DFT results

Formula; Space group; Case; Theory; Remark; Result
NbWCo₄; F-43m, #216; Fe incorporated on the W sublattice (Fe_W), 1 of 4 replaced; PBEsol; -; "density of states within about 0.4 eV of the Fermi level 1.508 states/eV per atom; spin polarisation near the Fermi level -18.07 %; largest spin moment on one atom 2.458 μB"
Hf3TaNb2N6; P3m1; S substituting for N (site 1 of 6), 5.56% S; LDA; -; density of states within about 0.4 eV of the Fermi level 0.311 states/eV per atom
NbSbI; P-6m2, #187; -; rev-vdW-DF2; -; density of states within about 0.4 eV of the Fermi level 0.672 states/eV per atom
LaMn₂Si₂; I4/mmm, #139; neutral Si vacancy defect (Vac_Si), calculated in a cell of 25 atoms; PBE; -; "density of states within about 0.4 eV of the Fermi level 0.782 states/eV per atom; spin polarisation near the Fermi level -24.71 %; net spin moment of the cell 20.53 μB; largest spin moment on one atom 2.492 μB"
HfZr₂N₃; P-3m1, #164; Na incorporated on the Hf sublattice (Na_Hf), doped with 11.1% sodium; PBEsol; -; density of states within about 0.4 eV of the Fermi level 0.280 states/eV per atom
Cu₂NF; P-4m2, #115; neutral N vacancy defect (Vac_N), calculated in a cell of 32 atoms; PBEsol; -; density of states within about 0.4 eV of the Fermi level 0.360 states/eV per atom
VW2Ge3Si3; Cm; Al substituting for Si (next to 2 Ge, 3 Si, 2 V and 3 W), 1 in 9; r2SCAN+SOC; -; density of states within about 0.4 eV of the Fermi level 0.304 states/eV per atom
CoNiAl₂; Pmma, #51; neutral Co-on-Ni antisite (Co_Ni), calculated in a cell of 32 atoms; PBEsol; -; "density of states within about 0.4 eV of the Fermi level 0.555 states/eV per atom; net spin moment of the cell 0.022 μB; largest spin moment on one atom 0.007 μB"
Nb3CN2; P-6m2; neutral N-on-C antisite, 24-atom cell; r2SCAN; -; density of states within about 0.4 eV of the Fermi level 0.355 states/eV per atom
NbMoCN; P3m1, #156; -; PBEsol; -; density of states within about 0.4 eV of the Fermi level 0.325 states/eV per atom
AuSb₂; Pa-3, #205; Ag incorporated on the Au sublattice (Ag_Au), 1 of 8 replaced; LDA; -; density of states within about 0.4 eV of the Fermi level 0.400 states/eV per atom
WRuIr₂O₈; Cmmm, #65; neutral O vacancy defect (Vac_O) (next to 2 Ir and 1 Ru), calculated in a cell of 24 atoms; r2SCAN; -; density of states within about 0.4 eV of the Fermi level 0.376 states/eV per atom
ZrNbN₂; P-6m2, #187; S incorporated on the N sublattice (S_N), 1 of 18 replaced; AM05; -; density of states within about 0.4 eV of the Fermi level 0.395 states/eV per atom
CoPtCu; P3m1, #156; Ag incorporated on the Cu sublattice (Ag_Cu), doped with 11.1% silver; PBEsol; -; "density of states within about 0.4 eV of the Fermi level 0.985 states/eV per atom; spin polarisation near the Fermi level -62.71 %; net spin moment of the cell 17.29 μB; largest spin moment on one atom 1.753 μB"
MgAgSb; F-43m; S substituting for Sb, 1 in 8; LDA+SOC; -; density of states within about 0.4 eV of the Fermi level 0.198 states/eV per atom
Zr₂AlC MAX phase; -; B incorporated on the C sublattice (B_C), doped with 25% boron; PBEsol; doubtful: the average over energy may be far from the value at the Fermi level itself, and can even change the other way; density of states within about 0.4 eV of the Fermi level 0.532 states/eV per atom
CuGaTe₂; R3m, #160; Pb incorporated on the Cu sublattice (Pb_Cu), 1 of 7 replaced; PBEsol; -; density of states within about 0.4 eV of the Fermi level 0.265 states/eV per atom
HfZr₂CN₂; P3m1, #156; -; LDA; -; density of states within about 0.4 eV of the Fermi level 0.287 states/eV per atom
WMoB4; R3m; Se substituting for B (site 2 of 4), 1 in 16; r2SCAN; -; density of states within about 0.4 eV of the Fermi level 0.235 states/eV per atom
CsCl-type CaTl; Pm-3m; Hf substituting for Ca, 12.5% Hf; r2SCAN; doubtful; density of states within about 0.4 eV of the Fermi level 0.493 states/eV per atom
rutile-type CrO₂; -; -; PBE; -; "density of states within about 0.4 eV of the Fermi level 0.285 states/eV per atom; spin polarisation near the Fermi level 99.90 %; largest spin moment on one atom 2.300 μB"
Sn2S3Te; P3m1; neutral Te-on-Sn antisite (next to 6 S), 24-atom cell; LDA; -; density of states within about 0.4 eV of the Fermi level 0.249 states/eV per atom
Sn₂SbGaTe₅; P3m1, #156; -; r2SCAN+rVV10; -; density of states within about 0.4 eV of the Fermi level 0.372 states/eV per atom
Cs₄PBr; R-3m, #166; neutral Br vacancy defect (Vac_Br), calculated in a cell of 24 atoms; PBE; -; density of states within about 0.4 eV of the Fermi level 0.332 states/eV per atom
TiNbCo₆; P4/mmm, #123; -; PW91; -; density of states within about 0.4 eV of the Fermi level 1.146 states/eV per atom
MgAl₃; Cmmm, #65; Sn incorporated on the Mg sublattice (Sn_Mg), 1 of 8 replaced; LAK; doubtful; density of states within about 0.4 eV of the Fermi level 0.319 states/eV per atom
MgSnAs₂; R3m, #160; In incorporated on the Mg sublattice (In_Mg), 1 of 7 replaced; PBEsol; doubtful; density of states within about 0.4 eV of the Fermi level 0.133 states/eV per atom
PdCo3Si8; Cmmm; neutral N interstitial, 24-atom cell; r2SCAN; -; density of states within about 0.4 eV of the Fermi level 0.226 states/eV per atom
BiTiO₃; R-3c, #167; -; optB86b-vdW; -; density of states within about 0.4 eV of the Fermi level 0.408 states/eV per atom
Si₃CGe₂; P3m1, #156; P incorporated on the Ge sublattice (P_Ge) (site 1 of 2), 1 of 8 replaced; PBEsol; -; density of states within about 0.4 eV of the Fermi level 0.153 states/eV per atom
LaCo₂Ge₂; I4/mmm, #139; -; PBE; -; density of states within about 0.4 eV of the Fermi level 0.864 states/eV per atom
YSc₃AlInAs₆; Pmm2, #25; neutral As vacancy defect (Vac_As) (site 3 of 6), calculated in a cell of 24 atoms; PBEsol; -; density of states within about 0.4 eV of the Fermi level 0.354 states/eV per atom